Computed values

r2SCAN run on orthorhombic MgIrSi (1 0 0) surface (space group Pnma) finished: surface energy = 1.55 J/m2
r2SCAN run on rhombohedral Y2NiIr3 (01-12) surface (space group R-3m), spin polarisation off finished: surface energy = 1.94 J/m2
r2SCAN run on hexagonal UPtGa (10-10) surface (space group P-62m) finished: surface energy = 1.48 J/m2
r2SCAN+rVV10 run on Nd4GeS3 (space group I4/mmm), (100) surface finished: surface energy = 0.84 J/m2
r2SCAN run on rhombohedral LiMgF3 (11-23) surface (space group R3c) finished: surface energy = 0.89 J/m2
r2SCAN run on hexagonal RbScO2 (10-12) surface (space group P6_3/mmc) finished: surface energy = 0.71 J/m2
r2SCAN+rVV10 run on Ti5Sn2N3 (space group R-3m), (10-14) surface finished: surface energy = 1.65 J/m2
r2SCAN run on Li2In2SiS6 (space group Cc), (11-1) surface (remark: may be polar) finished: surface energy = 0.45 J/m2
r2SCAN run on Mg2TeO5 (space group Cmcm), (100) surface finished: surface energy = 0.93 J/m2
r2SCAN run on antiperovskite Sc3AlC (1 0 0) surface finished: surface energy = 1.57 J/m2
r2SCAN+rVV10 run on monoclinic Sn5S6 (3 3 -1) surface (space group C2/m) finished: surface energy = 0.34 J/m2
r2SCAN run on orthorhombic Hf3Zr6O (1 1 1) surface (space group Cmc2_1) finished: surface energy = 1.95 J/m2
r2SCAN run on triclinic Zn15SnGe16As8P24 (1 0 1) surface (space group P1) (remark: may be polar) finished: surface energy = 0.79 J/m2
r2SCAN+rVV10 run on Ca3Ag3Zn8 (space group Immm), (123) surface finished: surface energy = 1.08 J/m2
r2SCAN run on monoclinic ZrTi4N (3 1 0) surface (space group C2/c) finished: surface energy = 2.24 J/m2
r2SCAN+rVV10 run on tetragonal Ca4Zr3TiO12 (1 0 0) surface (space group I4mm) finished: surface energy = 1.30 J/m2
r2SCAN+D4 run on kermesite (Sb2OS2), (1 0 -1) facet finished: surface energy = 0.18 J/m2
r2SCAN run on tetragonal SrAl3Si (1 0 3) surface (space group I4mm) finished: surface energy = 0.69 J/m2
r2SCAN run on monoclinic HgAu2GeSeS3 (0 0 1) surface (space group Cm) (remark: may be polar) finished: surface energy = 0.70 J/m2
r2SCAN run on tetragonal Ca8Ti7SiO24 (1 1 0) surface (space group I4/m) finished: surface energy = 1.16 J/m2
r2SCAN run on monoclinic K4(CO3)2·3H2O (0 1 0) surface (space group C2/c) finished: surface energy = 0.33 J/m2
r2SCAN run on orthorhombic Ca12Ag5In (0 1 1) surface (space group Immm) finished: surface energy = 0.65 J/m2
r2SCAN run on tetragonal NaBa16Ag7Sc8O32 (1 1 1) surface (space group I4/mmm) finished: surface energy = 0.89 J/m2
r2SCAN+rVV10 run on hexagonal W2N (10-10) surface (space group P6_3/mmc) finished: surface energy = 3.43 J/m2